1. diamond cubic Si (Fd-3m), Au on Si's site next to interstitial H, charge +1, spin 1/2, about C1 symmetry, nucleus: Si with 3 Si at 2.33 to 2.36 Å and 1 Au at 2.49 Å, with the most spin: DD-PBE0 on HSE06 geometries (remark: the isotropic part lacks core polarization) ²⁹Si isotropic hyperfine coupling constant -84.0 MHz, anisotropic ²⁹Si hyperfine constant b (A∥ = a + 2b) -29.0 MHz